Calculated properties

Calculations on nitrogen substituting for carbon (5-fold site) in magnesium carbide Mg2C3 (space group No. 12) (1 in 36) with DFT-LDA (remark: doubtful: it includes the strain energy of another functional's geometry) yield a ΔE_sub of -0.9 eV.
Calculations on the (10-11) surface of La2Pd6Zn intermetallic (space group No. 164) (7.6 Å film) with r2SCAN meta-GGA yield a near-Fermi-level density of states (DOS, window half-width ≈ 0.2 eV) of 0.293 states/eV per atom.
With r²SCAN+SOC, we obtain for the (100) surface of beryllium cadmium selenide BeCdSe2 (space group No. 31) (9.7 Å film) (remark: doubtful: it includes the strain energy of another functional's geometry) a surface energy γ of 0.3 J/m2.
With PET-MAD-S 1.6 (machine-learned potential), we obtain for the hafnium tantalum antimonide Hf2Ta3Sb4 (space group No. 8) a speed of sound (shear waves, polycrystal) of 2.089 km/s and a Debye temperature from elastic constants of 247.6 K.
With HSE06 hybrid DFT, we obtain for a Cs2F4O2Te(010) slab (space group No. 12) (9.4 Å film) an ionization energy of 7.3 eV.
Calculations on the vanadium silver gallium carbide V4AgGaC2 (space group No. 187) with DFT (PBEsol) yield a c33 of 315.3 GPa, a c44 of 81.43 GPa, a Voigt-Reuss-Hill Poisson ratio ν_VRH of 0.262, a vL (polycrystal) of 6.749 km/s, a speed of sound (shear waves, polycrystal) of 3.832 km/s and a Debye temperature from elastic constants of 555.7 K.
With rev-vdW-DF2, we obtain for Bi substituting for Sb in AuSnSb (space group F-43m) (1 in 8) (remark: doubtful: it includes the strain energy of another functional's geometry) a ΔE_sub of 0.0 eV.
Calculations on ordered PdPtSi0.5Ge0.5 (space group No. 74) with DFT (PBEsol) yield a density of 12.83 g/cc, a mean nearest-neighbour (NN) spacing of 2.379 Å, an a of 5.376 Å, a length of lattice vector b of 5.383 Å, a lattice parameter c of 12.59 Å and an avg. distance from Ge to its 9 NNs of 2.621 Å.
Calculations on the (010) surface of yttrium zirconium nitride YZr5N6 (space group No. 12) (14.6 Å film) with DFT (PBEsol) yield a surface energy γ of 3.1 J/m2.
With PBEsol+SOC, we obtain for lead substituting for manganese in quadruple perovskite Al4Mn3O12Y (1 in 6) (remark: not the ground state; doubtful) a total spin magnetic moment of the cell of 18.99 μB.
With DFT (PBEsol), we obtain for neutral antisite gold on the tin sublattice (site 1 of 3) in barium gold tin arsenide Ba2Au3Sn4As (space group No. 115) (30-atom cell, from the pure elements) (remark: doubtful) a ΔEf of 0.8 eV.
With DFT (PBEsol), we obtain for Nb substituting for Cu in L12 AuCu3 (space group Pm-3m) (1 in 24) a ΔE_sub of 0.9 eV.